When InGa2Al3As6 in P1, triclinic is calculated with GGA-PBE, the direction-averaged hole mass mh (harmonic mean) is 0.138 m_0.
When YScInN3 in I4mm, tetragonal is calculated with GGA-PBEsol, the direction-averaged hole mass mh (harmonic mean) is 0.378 m_0, the Voigt–Reuss–Hill shear modulus is 109.1 GPa, the E_VRH is 271.7 GPa, the elastic stiffness constant C11 is 345.1 GPa and the elastic stiffness constant C12 is 74.72 GPa.
We ran GGA-PBE on CsK3Pt2C4 in P3m1, trigonal (remark: doubtful) and found that its direction-averaged hole mass mh (harmonic mean) is 0.501 m_0.
When CuInHfO4 in Imma, orthorhombic is calculated with vdW-DF-cx, the direction-averaged hole mass mh (harmonic mean) is 1.940 m_0.
When Zn2SiGeN4 in Pc, monoclinic is calculated with PBE+D3(BJ), the direction-averaged hole mass mh (harmonic mean) is 1.044 m_0.
We ran PBE+D3(BJ) on MoW2S6 in Cm, monoclinic and found that its direction-averaged hole mass mh (harmonic mean) is 0.749 m_0.
When a 2D form of ScInSe3 in P3m1, trigonal (layer number N = 1) is calculated with PBE+D3(BJ), the direction-averaged hole mass mh (harmonic mean) is 0.328 m_0.
When Ga4TeS3Se2 in P1, triclinic is calculated with GGA-PBEsol, the direction-averaged hole mass mh (harmonic mean) is 0.366 m_0 and the E_mix (ref. Ga2S2Se and Ga2Te2Se, both Cc) is 18.79 meV per atom.
We ran vdW-DF-cx on ordered AlP0.6As0.4 in Imm2, orthorhombic and found that its direction-averaged hole mass mh (harmonic mean) is 0.303 m_0.
When ZnCd3Cl6Br2 in P3m1 is calculated with PBE+D3(BJ), the direction-averaged hole mass mh (harmonic mean) is 0.987 m_0, the Voigt–Reuss–Hill shear modulus is 8.97 GPa, the E_VRH is 23.47 GPa, the elastic stiffness constant C11 is 52.14 GPa, the elastic stiffness constant C12 is 25.42 GPa and the elastic stiffness constant C13 is 9.17 GPa.
We ran r2SCAN+D3(BJ) on a 2D form of cuprous sulfate (Cu2SO4) in Fddd, orthorhombic (3L) and found that its direction-averaged hole mass mh (harmonic mean) is 6.404 m_0.
When Sn2Ge6TeSSe6 in Cm, monoclinic is calculated with LDA, the direction-averaged hole mass mh (harmonic mean) is 0.294 m_0 and the E_mix (ref. SnGe3SSe3 and SnGe3TeSe3, both Pm) is 7.945 meV per atom.
We ran LDA on a 2D form of Bi3SbTe6 in Pm, monoclinic (layer number N = 1) and found that its direction-averaged hole mass mh (harmonic mean) is 0.439 m_0.
We ran GGA-PBE on CdSnO3 in C2/m (remark: doubtful) and found that its direction-averaged hole mass mh (harmonic mean) is 1.395 m_0.
When Y2ScInN4 in I-4m2, tetragonal is calculated with GGA-PBE, the direction-averaged hole mass mh (harmonic mean) is 0.423 m_0.
When ordered Sn2.5Ge0.5N4 in Pm, monoclinic is calculated with GGA-PBE (remark: doubtful), the direction-averaged hole mass mh (harmonic mean) is 2.658 m_0.